[r2SCAN+rVV10 on rescaled rev-vdW-DF2 geometries] single boron solute atom on a substitutional site 2.3 Å below the (101̄1) surface of ruthenium (remark: the same calculation in rev-vdW-DF2 missed its lab check on pure metals; a host atom moved far off its site): E_form(B_Ru) with respect to BH₃(g) − 3/2 H₂(g) and solid Ru = 0.76 eV, solute segregation energy (zero at the corresponding site 4.4 Å deep, negative where this site is more stable) = -0.21 eV
[r2SCAN on r2SCAN+rVV10 geometries] surface-hydroxylated m-HfO₂(1̄11) (2.3 OH_t and 2.3 OH_br per nm²), C atom (bonded to N and 2 C; C-N 1.36 Å, C-C 1.40 to 1.41 Å) of intact adsorbed benzotriazole, adsorbed at a surface density of 0.76 × 10¹⁴ per cm²: C Bader charge (ground state) = 0.46 e, final-state Bader charge of C, including the core-hole charge = -0.82 e, Bader electrons gained by the adsorbate upon core-hole creation (overestimates the charge transfer) = 0.11